FeRu3Al4 (P4/mmm, No. 123)
functional: HSE06 hybrid DFT
aggregate shear-wave velocity V_S: 3.538 km/s
elastic Debye temperature θ_D: 490.9 K

Cs2NaAsBr2Cl4 (I4/mmm, No. 139)
functional: DFT (PBEsol)
remark: doubtful: the cell and its end members may not have kept one structure
energy relative to the composition-weighted average of Cs2NaAsBr6 and Cs2NaAsCl6 in their Fm-3m forms: 4.970 meV/atom

Cd2P2O7 (C2/m)
functional: MACE-MPA-0 (machine-learned potential)
min. optical phonon freq. at Γ (imag. as negative): 67.48 cm^-1

In3P2As (Imm2, No. 44)
functional: rVV10
remark: doubtful: it includes the strain energy of another functional's geometry
ΔE_f: -0.18 eV/atom

CsLaO2 (R-3m, No. 166)
functional: DFT (PBEsol)
min. optical phonon freq. at Γ (imag. as negative): 43.46 cm^-1
mean electronic dielectric constant ε_∞: 4.165
orientation-averaged phonon thermal conductivity at 300 K: 3.366 W/mK
in-plane (⊥ c) lattice thermal conductivity at 300 K: 4.110 W/mK
c-axis phonon thermal conductivity κ_ph at T = 300 K: 1.877 W/mK
directionally averaged lattice thermal conductivity at 300 K without isotope scattering: 3.366 W/mK

Sc2InAl2N5 (R-3m, No. 166)
functional: DFT (PBEsol)
min. optical phonon freq. at Γ (imag. as negative): 99.69 cm^-1
mean electronic dielectric constant ε_∞: 8.589
orientation-averaged phonon thermal conductivity at 300 K: 11.10 W/mK
in-plane (⊥ c) lattice thermal conductivity at 300 K: 13.56 W/mK
c-axis phonon thermal conductivity κ_ph at T = 300 K: 6.173 W/mK
directionally averaged lattice thermal conductivity at 300 K without isotope scattering: 11.11 W/mK

K2CdBr4 (C2/m, No. 12)
functional: vdW-DF2
Voigt–Reuss–Hill shear modulus: 7.74 GPa
VRH Young's modulus: 20.14 GPa
isotropic Poisson ratio (VRH): 0.301
polycrystalline longitudinal sound velocity: 2.759 km/s
aggregate shear-wave velocity V_S: 1.471 km/s
elastic Debye temperature θ_D: 151.2 K

IrWO4 (I4_1md, No. 109)
functional: TPSS
remark: doubtful: a missing or small moment may come from starting with too little spin, or none
total magnetic moment per atom: 0.00 Bohr magnetons per atom